HSE06 gives Nb4Rh4BiSb3 (P-43m) a theoretical energy band gap of 0.00 eV. HSE12s gives MgIn₃ (Fmmm) a theoretical energy band gap of 0.00 eV. PBEsol gives MgTl₂Se₄ (P-42m) (remark: doubtful: two programs disagree under PBEsol) a lattice contribution to the c-axis thermal conductivity at 300 K of 1.708 W/m·K. SevenNet-0 (machine-learned potential) predicts that LaMn2AlGaC (P4mm) (remark: without LO-TO splitting) has a maximum zone-center phonon frequency (no LO-TO splitting) of 562 cm^-1. r2SCAN predicts that FePtNi (I4mm) has a lowest q = 0 optical phonon frequency ν_opt (minus sign if imaginary) of 127.3 cm^-1. PET-OMat-S (machine-learned potential) predicts that Ti₅Mo (P4/mmm) has a ΔEf of 0.02 eV atom⁻¹. HSE06 predicts that La₂Co₂I (P-6m2) has a mean density of states in a window of roughly ±0.2 eV centred on EF of 0.510 states/eV per atom. r2SCAN predicts that MoTaV₂Ge₂ (P4mm) has a ρ_calc of 9.770 g/cc, an average nearest-neighbor distance ⟨dNN⟩ of 2.564 Å, an a-axis lattice constant of 3.569 Å, a unit-cell edge length c of 6.993 Å and an average Mo-site bond length (5 nearest neighbors) of 2.623 Å. r2SCAN gives ordered Ti₀.₂₅Hf₀.₇₅ (P4/mmm) an in-plane ρ0 × λ (⊥ c) of 7.766 10⁻¹⁶ Ω m² and a product of resistivity and electron mean free path along the c direction of 4.920 10⁻¹⁶ Ω m². PBEsol gives Cr4N (Cmmm) (at 5 GPa) a mean density of states in a window of roughly ±0.2 eV centred on EF of 1.033 states/eV per atom. HSE06+D3(BJ) predicts that ZrSnS₂Te₂ (P3m1) (+0.75% uniaxial strain parallel to [11-20]) has a theoretical energy band gap of 0.00 eV. r2SCAN+D3(BJ) gives ordered AuGaS₁.₅Se₀.₅ (R3m) a theoretical energy band gap of 0.00 eV.